With PET-MAD-S 1.6 (machine-learned potential), we obtain for In₂Ga₃As₃N₂ in C2 a bulk modulus K of 87 GPa.